{"formula": "ZnSe", "case": "P_Se, net magnetization 1 μB (q = 0), 0 μB (q = -1)", "xc": "DFT-HSE06", "remark": "such energies were too low in their lab check", "photon energy of vertical emission on electron capture at charge 0, if radiative [eV]": 1.70, "vertical photoionization energy for hole emission from charge state 0 [eV]": 0.72}
{"formula": "m-HfO2", "case": "(Sr_Hf–V_O) defect complex, on O bonded to 3 Hf at 2.08 Å on average, magnetization 0 μB per cell at charge +2 and 1 μB per cell at charge +1, not the lowest-energy form at charge +1", "xc": "HISS", "remark": "one charge is never the lowest (negative U); such values missed their lab check", "photon energy of vertical emission on electron capture at charge +2, if radiative [eV]": 0.69, "vertical excitation energy from the defect level to the CBM, initial charge state +1 [eV]": 3.50}